{"compound": "interstitial B at the tetragonal MoSi2(110)/Si-terminated 3C-SiC(111) coincidence interface", "system": "one solute per 0.71 nm² of interface, lattice-matched at 4:9 surface cells with a 0.1° twist, mismatch strain of -2% and -2.3% taken up by SiC", "method": "RPBE", "remark": "not checked against measurements; an idealized interface, with no sites tried inside the SiC", "segregation energy of the most favorable segregation site, with respect to an interstitial site in bulk MoSi2 (negative for binding) [eV]": -1.38}
{"compound": "interstitial B at the tetragonal MoSi2(110)/Ru(0001) coincidence interface", "system": "Γ = 1/1.24 atoms/nm², 7:19 interface supercell, twisted by 4.2°, Ru lattice strained 1.6% and 1.3%", "method": "RPBE", "remark": "not checked against measurements; an idealized interface, with no sites tried inside the Ru", "segregation energy of the most favorable segregation site, with respect to an interstitial site in bulk MoSi2 (negative for binding) [eV]": -1.68}